DFT results

With transition-state theory on r2SCAN+rVV10, we obtain for the reaction Al(CH3)3(g) + H* → Al(CH3)2* + CH4(g) (exchange with a surface group; the molecule's C atom bonds to the surface group's H atom, and the rest of the molecule stays on the surface) at a surface N adatom on H-covered 2×2 InN(0001) with adsorbed N adatoms (lateral cell area of 1.30 nm²) (remark: not checked against measurements) a log10 of the rate constant in s⁻¹ from an intermediate at 400 °C of 0.9, a log10 of the rate constant in s⁻¹ from an intermediate at 550 °C of 3.1 and a log10 of the rate constant in s⁻¹ from an intermediate at 700 °C of 4.7.
Calculations on AlH2* → AlH* + H* on the Al-terminated D0₂₃ ZrAl3(110) surface with harmonic transition-state theory on r2SCAN+rVV10//rev-vdW-DF2 (remark: the same calculation in rev-vdW-DF2 missed its lab check on barriers) yield a log10 of the forward rate constant in s⁻¹ at 200 °C of 10.6, a log10 of the forward rate constant in s⁻¹ at 300 °C of 11.1, a log10 of the forward rate constant in s⁻¹ at 400 °C of 11.5 and a log10 kb (s⁻¹ per site, unit coverages) at 300 °C of 10.5.
Calculations on an O atom (bonded to 2 Ga and 1 Zn; 3.12 Å from the defect) at interstitial H (charge -1; as a hydroxyl; nearest metals Ga at 2.4 Å, Ga at 2.5 Å, Ga at 2.6 Å, Ga at 2.6 Å and Ga at 2.9 Å) in amorphous Ga-Zn oxide (Ga:Zn = 5:1) with r2SCAN (remark: such values missed their lab check; a learned potential made the glass; metals trap two of the electrons; includes a lasting rearrangement of the glass) yield a ¹⁷O quadrupole coupling C_Q (eQV_zz/h) of 5.32 MHz and a quadrupole asymmetry parameter η of 0.78.
With PBEsol on r2SCAN geometries, we obtain for Bi substituting for Ti at the unstable stacking fault for 1/3[-12-10] slip on (10-10) in titanium (P6_3/mmc, No. 194) (remark: not checked against measurements) an E_seg at the site nearest the fault plane, negative for binding of -0.122 eV and a segregation energy at the lowest-energy site near the fault (negative = bound) of -0.367 eV.
With rev-vdW-DF2, we obtain for the reaction Co(tmeda)Cl2* → Co(tmeda)Cl* + Cl* on Co(0001) (tmeda: tetramethylethylenediamine) (remark: this method missed its lab check; the path may not begin at the reactant's pose; it probably has a faster way to split; no saddle was found on the path; further bonds break past the saddle) an apparent activation energy along the proposed path, relative to the reactant in the gas phase of -3.01 eV.
With PBEsol on HSE06 geometries, we obtain for Cl_i in silicon (q = 0, S = 1/2, approximately C2 symmetry) (remark: the cell is far too small for this state; sensitive to the k-mesh) a total spin population on the Cl atoms of 0.01 electrons and a total spin population on the Si atoms of 0.99 electrons.
With HISS, we obtain for near-interfacial oxygen vacancy in the HfSiO4/Si(001) system (depth 2.7 Å in a-HfSiO4 from interface 1, top Si(001) face/HfSiO4, site bound to 1 Si and 2 Hf) (remark: one site in one model; includes a wider rearrangement of the stack; not converged with the cell's size; a lower structure may be missing; the same calculation in HSE06 missed its lab check) a (+2/0) charge transition level above the Si VBM of 1.05 eV.
With PBEsol, we obtain for monolayer MoTe2 with an adsorbed Sb_3 cluster (lowest-lying isomer found, unreacted with the support) (remark: the same calculation in r2SCAN+rVV10 missed its lab check; a cluster changed between flat and heaped in this method) an energy per atom to break the cluster up completely into isolated adatoms on the surface of 1.64 eV, a dissociation energy for loss of one atom as an isolated adatom of 2.35 eV and a per-atom atomisation energy of the adsorbed cluster into gas-phase atoms, leaving the clean slab of 2.25 eV.